With harmonic transition-state theory on RPBE//rev-vdW-DF2, we obtain for the reaction Ir(EtCp)(chd)* → Ir(cyclo[C(CH2CH2)CHCHCHCH])(chd)* + H* on Ir(100) (chd: 1,3-cyclohexadiene) (remark: an adsorbed state has a lower form, perhaps behind a barrier) a lg(k_fwd/s⁻¹) at 200 °C of 2.0, a lg(k_fwd/s⁻¹) at 300 °C of 3.8 and a lg(k_fwd/s⁻¹) at 400 °C of 5.0.

Calculations on the reaction Rh(C2H4)2(Cp)* + H* → Rh(C2H4)2* + CpH* on Rh(111) precovered with 12.7 H per nm² (cell cross-section 1.57 nm^2) with harmonic transition-state theory on r²SCAN+rVV10//rev-vdW-DF2 (remark: the same calculation in rev-vdW-DF2 missed its lab check on clean surfaces' barriers; the barrier may be too high, as the path starts above the reactants' lowest state; the energy of spin polarization is rev-vdW-DF2's; only an estimate, as no saddle converged; the slab's lower magnetic state isn't used; may be too fast, as any rise to the separated fragments isn't counted) yield a common logarithm of the rate constant of the forward reaction in s⁻¹ per site, at 200 °C and unit coverages of -10.4, a common logarithm of the rate constant of the forward reaction in s⁻¹ per site, at 300 °C and unit coverages of -6.3 and a common logarithm of the rate constant of the forward reaction in s⁻¹ per site, at 400 °C and unit coverages of -3.4.